Calculated properties

Within r2SCAN+rVV10, a (110)-oriented surface of calcium bismuth oxide Ca3Bi2O (Cmcm, #63) is found to have an E_vac − EF of 4.0 eV.
Within r2SCAN+rVV10, cuprite Cu2O is found to have an incompressibility of 132 GPa. When it is measured, the bulk modulus is 110 GPa (cuprite, low-temperature limit).
the gallium niobium molybdenum oxide GaNbMoO7 (P21, #4) (spin-unpolarized) was studied in r2SCAN+rVV10, where its mean atomic volume equals 11 A^3/atom.
the gadolinium yttrium oxide Gd3Y5O12 (P1, #1) was studied in r2SCAN, where its calculated energy band gap equals 4.2 eV.
Within r2SCAN, Mn2Fe3Ge (P4332) (remark: the magnetic order is undecided) is found to have a maximum atomic magnetic moment μ_max of 3.81 Bohr magnetons, a saturation magnetization of 2.16 T, an abs((N_↑ − N_↓)/(N_↑ + N_↓)) at EF of 61 % and an energy by which FM order is favored over the best competing order of 0.9 meV per magnetic atom.
the scandium nitride Sc4N (Cmce, #64) was studied in r2SCAN, where its heat of formation equals -0.8 eV atom⁻¹.
Within r2SCAN, the (001) surface of NaAg(NO3)F (P212121) is found to have a surface energy per unit area of 0.2 J/m^2.
Within PBEsol, the molybdenum iron silicide MoFeSi (Pnma, #62) is found to have a shear modulus μ of 106 GPa and an elastic modulus of 281 GPa.
HgW6O18 (Pmc21) was studied in HSE06, where its heat of formation equals -2.0 eV atom⁻¹.
Within r2SCAN, CaVO3F (Pcca, #54) is found to have a net spin moment of 0.0 Bohr magnetons per atom.
Within r2SCAN, Cs8TeSe3 (Pm) is found to have a theoretical density of 4.21 g/cm^3, an energy relative to competing phases of 7 meV atom⁻¹ and an E_coh per atom of 2.54 eV atom⁻¹.
Cu2PO4 (C2/c, #15) was studied in r2SCAN+rVV10, where its heat of formation equals -1.6 eV atom⁻¹.
Within r2SCAN, the silver germanide Ag3Ge2 (Imma, #74) is found to have a net spin moment of 0.0 Bohr magnetons per atom.
Within spin-polarised G0W0 from HSE06 (with r2SCAN+U's spin-orbit coupling added), the copper indium oxide Cu3InO6 (Cmmm, #65) is found to have a splitting between majority- and minority-spin CBMs (HSE06-based G0W0, SOC included) of 0.00 eV, a HSE06+G0W0 band gap with spin-orbit coupling of 2.16 eV and an energy of the lowest unoccupied d state above the CBM (G0W0 on HSE06, with SOC) of 0.00 eV.
BaBe2N2 (I4/mcm) was studied in r2SCAN, where its incompressibility equals 105 GPa.
Within r2SCAN+rVV10, Ag2HfSiO5 (P21/c, #14) is found to have a theoretical density of 7.41 g/cm^3, an energy relative to competing phases of 43 meV atom⁻¹ and an E_coh per atom of 5.91 eV atom⁻¹.